Within DFT-PBE, CoPtAl2 in Fm-3m is found to have a Debye temperature from elastic constants of 398.5 K.
Within vdW-DF-C09, cotunnite-type SrH2 in Pnma is found to have a Debye temperature from elastic constants of 379.2 K.
titanium orthosilicate (TiSiO4) in Cc, monoclinic was studied in rigid-ion Morse (force field), where its Debye temperature from elastic constants equals 520.4 K.
GeSi4 in C2/m was studied in PET-OMat-S (machine-learned potential), where its Debye temperature from elastic constants equals 527.5 K.
Within DFT-PBEsol, K2BaMgP2O8 in P-3m1, trigonal is found to have a Debye temperature from elastic constants of 498.4 K.
ordered In0.75Al0.25P0.75Sb0.25 in Amm2, orthorhombic was studied in PET-MAD-S 1.6 (machine-learned potential), where its Debye temperature from elastic constants equals 278.1 K.
InAlO3 in R-3c, rhombohedral was studied in DFT-PBE, where its Debye temperature from elastic constants equals 525.5 K.
ScGaAl2N4 in P3m1 was studied in DFT-PBE, where its Debye temperature from elastic constants equals 662.0 K.
ordered Sn0.125Ge0.125Si0.75 in R3m, rhombohedral was studied in PW91, where its Debye temperature from elastic constants equals 460.5 K.
ordered Mg0.5Zn0.5SiO3 in R3, rhombohedral was studied in DFT (r2SCAN), where its Debye temperature from elastic constants equals 789.8 K.
Sc2AlGa3N6 in P2/m was studied in DFT-PBEsol, where its Debye temperature from elastic constants equals 742.5 K.
Within DFT (r2SCAN), hcp hafnium is found to have a Debye temperature from elastic constants of 258.1 K. In experiments on it, the Debye temperature is 260 K (calorimetric).
ScGa2AlSe6 in R3, rhombohedral was studied in DFT (LDA), where its Debye temperature from elastic constants equals 270.2 K.
In2Ga3AlN6 in Pm, monoclinic was studied in GFN1-xTB (tight binding), where its Debye temperature from elastic constants equals 384.3 K.
gallium nitride (GaN) was studied in DFT-PBEsol, where its Debye temperature from elastic constants equals 615.8 K. Experiment gives GaN (P63mc) a Debye temperature of 600 K (298 K).
Within DFT-PBE, Ni2AsSb in P-6m2 is found to have a Debye temperature from elastic constants of 296.7 K.
ordered Si0.5Sn0.5 in Imm2, orthorhombic was studied in DFT-PBE, where its Debye temperature from elastic constants equals 281.5 K.
Within SevenNet-l3i5 (machine-learned potential), NbSe2F in P212121, orthorhombic is found to have a Debye temperature from elastic constants of 133.4 K.
Within DFT-PBE, SrAl2HfO6 in P4/mmm is found to have a Debye temperature from elastic constants of 666.9 K.
Within PET-OMat-S (machine-learned potential), CdCoSeTe in Cm is found to have a Debye temperature from elastic constants of 160.8 K.
B2AlSb3 in I-4m2, tetragonal was studied in DFT-PBEsol, where its Debye temperature from elastic constants equals 368.2 K.
Within WC, MnFe in Pm-3m, cubic is found to have a Debye temperature from elastic constants of 540.9 K.
Within MACE-MPA-0 (machine-learned potential), TaSbO5 in P1 (P1 order with 67% unlike pairs) is found to have a Debye temperature from elastic constants of 489.8 K.
Within DFT-PBEsol, CrW3C2N2 in Fmm2, orthorhombic is found to have a Debye temperature from elastic constants of 651.4 K.